Computed values

Q: What does r2SCAN+SOC give for p-type carriers in 4H-cadmium bromide?
A: The highest power factor over relaxation time (300 K) is 22 ×10¹⁰ W/(m K² s), the highest power factor over relaxation time (600 K) is 33 ×10¹⁰ W/(m K² s) and the highest power factor over relaxation time (900 K) is 38 ×10¹⁰ W/(m K² s).

Q: What does HSE06+SOC give for electrons in LaF3 [P63/mmc] (remark: The electrons are so heavy that they may hop rather than move in bands, which the calculation assumes)?
A: The highest power factor over relaxation time (900 K) is 3.8 ×10¹⁰ W/(m K² s).

Task: estimate the r2SCAN+SOC result for holes in BiSbTe3 [P2/m] (remark: The undoped crystal's own electrons and holes change the coefficient by 10 μV/K or more up to 10¹⁹ per cm³ at 300 K, up to 10²⁰ at 600 K and up to 10²⁰ at 900 K, and the second set's often at heavier doping and lower temperature too. Those values hang on the gap, and on giving electrons and holes the same relaxation time. r2SCAN usually makes a gap too narrow. HSE06 gives these bands a gap of 0.12 eV).
Answer: highest power factor over relaxation time (900 K) 54 ×10¹⁰ W/(m K² s)

Task: estimate the HSE06+SOC result for p-type carriers in Y4O4S3 [Amm2].
Answer: highest power factor over relaxation time (with a coefficient of at least 100 microvolt per K, 300 K) 6.6 ×10¹⁰ W/(m K² s)

Task: estimate the r2SCAN+SOC result for electrons in 2H-CuScO2 [P63/mmc].
Answer: highest power factor over relaxation time (300 K) 16 ×10¹⁰ W/(m K² s)

Q: What does r2SCAN+SOC give for p-type carriers in Ca2BN2Cl [Pnma]?
A: The highest power factor over relaxation time (600 K) is 19 ×10¹⁰ W/(m K² s) and the highest power factor over relaxation time (900 K) is 19 ×10¹⁰ W/(m K² s).

Q: What does r2SCAN+SOC give for p-type carriers in PdGeS3 [C2/m] (remark: The undoped crystal's own electrons and holes change the coefficient by 10 μV/K or more up to 10¹⁸ per cm³ at 900 K, and the second set's often at heavier doping and lower temperature too. Those values hang on the gap, and on giving electrons and holes the same relaxation time. r2SCAN usually makes a gap too narrow. HSE06 gives these bands a gap of 2.22 eV)?
A: The highest power factor over relaxation time (300 K) is 8.2 ×10¹⁰ W/(m K² s) and the highest power factor over relaxation time (900 K) is 31 ×10¹⁰ W/(m K² s).

Task: estimate the HSE06+SOC result for electrons in CaIn2P2 [P63/mmc].
Answer: highest power factor over relaxation time (300 K) 19 ×10¹⁰ W/(m K² s), highest power factor over relaxation time (600 K) 56 ×10¹⁰ W/(m K² s) and highest power factor over relaxation time (900 K) 95 ×10¹⁰ W/(m K² s)